First-principles data

## MgScTi4Co6 in I4/mmm, at 15 GPa
PBEsol+DMFT results
max. long-lived d moment (PM state): 0.275 μB
max. d-shell μ_inst: 1.618 μB
QP mass enhancement: 1.374

## Co₃Ni₄Pt in P2/m
PBEsol+DMFT results
max. long-lived d moment (PM state): 1.118 μB
max. d-shell μ_inst: 1.713 μB
QP mass enhancement: 2.526

## MoNi4 in R-3m, on the lattice of MoPd4
PBEsol+DMFT results
max. long-lived d moment (PM state): 0.593 μB
max. d-shell μ_inst: 1.817 μB
QP mass enhancement: 2.825

## V₂InN in P6₃/mmc, with the lattice vectors of Ti₂InN
PBEsol+DMFT results
max. long-lived d moment (PM state): 0.401 μB
max. d-shell μ_inst: 1.902 μB
QP mass enhancement: 1.444